## substitutional N on an O site with added H near the amorphous HfO2/amorphous InGaZn4O7 interface, 2.7 Å into the amorphous InGaZn4O7 from interface 1
TASK results
remark: one site in one model; a metastable level in HSE06; the glass itself may hold the carrier; the passivant doesn't stay bonded at the defect; includes a wider rearrangement of the stack; an unsure charge correction; its depth differs with its charge; the same calculation in HSE06 missed its lab check
thermodynamic charge-state transition energy (+5/+4) measured from the valence band top of amorphous InGaZn4O7: 1.30 eV